Computed values

Crystal; Symmetry; System; Method; Remark; Result
CsRbZn2Sb2; P-3m1, #164; -; PET-OMat-S (machine-learned potential); -; "elastic stiffness constant C44 9.77 GPa; maximum phonon frequency at Γ (simulation cell) 183.2 cm^-1; VRH Poisson's ratio 0.208; polycrystalline longitudinal sound velocity 3.142 km s⁻¹; transverse elastic wave velocity in the polycrystal 1.907 km s⁻¹; elastic Debye temperature θ_D 189.5 K"
BaSi2; P6/mmm, #191; -; r2SCAN meta-GGA; -; "density of electronic states g(E) within roughly 0.4 eV on either side of the Fermi level 0.515 states/eV per atom; shear modulus (VRH average) 28.03 GPa; Young's modulus (Voigt–Reuss–Hill average) 71.92 GPa; elastic stiffness constant C11 79.73 GPa; elastic stiffness constant C12 51.85 GPa; elastic stiffness constant C13 31.36 GPa"
PdNi2; P-3m1, #164; -; PBEsol+SOC; -; net magnetic moment μ 0.56 μ_B/atom
Ta5Ru; C2/m, #12; -; PET-OMAD-S (machine-learned potential); -; volume per atom 16.9 A^3/atom
CsRbHfF4Br2; P2/m, #10; 2/2 superlattice; DFT (PBEsol); doubtful; hole eff. mass (directional harmonic avg.) 4.585 m₀
KTiO3; C2/m, #12; -; HSE06 hybrid DFT; -; m_e* 1.36 m₀
In2TeSe; R3m, #160; -; DFT (PBEsol); -; volume per atom 27.1 A^3/atom
Sr2MgH6; P-3m1, #164; -; r2SCAN meta-GGA; -; volume per atom 12.1 A^3/atom
HfTiIr2; Pmma, #51; 2/2 superlattice; DFT (PBEsol); -; formation energy -0.87 eV/atom
AgPN2; I-42d, #122; -; DFT (PBEsol); -; volume per atom 10.9 A^3/atom
Hg3ZnS2Te2; P3m1; -; SCAN; -; volume per atom 28.4 A^3/atom
In2O; -; sheet, two monolayers stacked with a 180° twist, indium above indium; r²SCAN+D4; -; density of electronic states g(E) within roughly 0.2 eV on either side of the Fermi level 0.114 states/eV per atom
BaSrAu2As2; P-3m1, #164; 1/1 superlattice; r2SCAN meta-GGA; -; volume per atom 26.1 A^3/atom
VMoB3; C2/m, #12; 2/2 superlattice; DFT (PBEsol); -; volume per atom 8.7 A^3/atom
MgMnMo2O8; P2; 1 + 1 superlattice; SevenNet-0 (machine-learned potential); -; elastic Debye temperature θ_D 401.9 K
AuAlZn; P4/mmm, #123; 4/4 superlattice; optPBE-vdW; -; volume per atom 18.9 A^3/atom
HfZrAl3; C2, #5; 4/4 superlattice; r2SCAN meta-GGA; -; formation energy -0.53 eV/atom
Na2SiO3; Cmc21; -; evGW0@r²SCAN; -; theoretical band gap E_g 7.23 eV
CdHgMg4S2Te3Se; Cm, #8; 1/1 superlattice; optB88-vdW; doubtful: it includes the strain energy of another functional's geometry; formation energy -0.95 eV/atom
Ba4PbP; P4/mmm; -; PET-OMat-S (machine-learned potential); -; incompressibility 21 GPa
BaSrFeRuO6; F-43m, #216; 1/1 superlattice; DFT (PBEsol); "not the ground state; doubtful: two programs disagree under PBEsol"; "density of electronic states g(E) within roughly 0.4 eV on either side of the Fermi level 0.671 states/eV per atom; spin polarization near the Fermi level 29.17 %; maximum spin magnetic moment on a single atom 3.612 Bohr magnetons"
GdYIn2Al4; P4/mmm, #123; 2/2 superlattice; r2SCAN meta-GGA; -; "density of electronic states g(E) within roughly 0.4 eV on either side of the Fermi level 0.339 states/eV per atom; spin polarization near the Fermi level -6.42 %; maximum spin magnetic moment on a single atom 6.842 Bohr magnetons"
Ta4VW; Pmmm, #47; 1/1 superlattice; r2SCAN meta-GGA; -; "calculated density 15.67 g/cm^3; average nearest-neighbor distance 2.774 angstrom; a 3.225 angstrom; cell length b 6.455 angstrom; c-axis lattice parameter 9.757 angstrom; V–neighbour distance averaged over the 8 closest atoms 2.762 angstrom"
CuCNS; P63mc; -; DFT (PBEsol); -; m_e* 0.77 m₀